DD-PBE0 on HSE06 geometries predicts that molybdenum at a substitutional site (MoSi) in diamond cubic Si in Fd-3m (charge -1, spin 1/2, about D2d symmetry, nucleus: Si with 4 Si at 2.35 to 2.36 Å, 3.87 Å from the atom with the most spin, mean of 4 alike) has a site spin magnetisation (Voronoi-cell integration) of 0.017 electrons.
r2SCAN on HSE06 geometries gives the complex formed by the hydrogen interstitial and the nitrogen interstitial (H_i–N_i) in 4H-CSi in P63mc (4H polytype, charge +1, spin 1/2, about Cs symmetry, nucleus: C with 1 H at 1.09 Å, 1 N at 1.35 Å and 2 Si at 1.87 Å, 1.35 Å from the atom with the most spin) a site spin magnetisation (Voronoi-cell integration) of 0.147 electrons.
HSE gives the complex formed by magnesium replacing hafnium and an oxygen monovacancy (MgHf–VO) in monoclinic HfO2 in P21/c (charge +1, spin 1/2, on the O site with 3 Hf at a mean 2.08 Å, about C1 symmetry, nucleus: Hf with 7 O at 2.04 to 2.26 Å, 4.62 Å from the atom with the most spin) (remark: this charge is never the stable one) a site spin magnetisation (Voronoi-cell integration) of 0.002 electrons and a d-orbital spin population in the atom's PAW sphere of 0.001 electrons.